Calculated properties

Formula  Symmetry  Functional  Net moment [μB/atom]
Sc2Ti2CuP4  P-6m2, no. 187  r2SCAN meta-GGA  0.00
spinel CdAl2S4  Fd-3m  DFT (PBE)  0.00
ZrMnAl2  P4/mmm, no. 123  r2SCAN meta-GGA  0.00
ordered Sn0.5Si0.5O2  I41/amd, no. 141  DFT (PBE)  0.00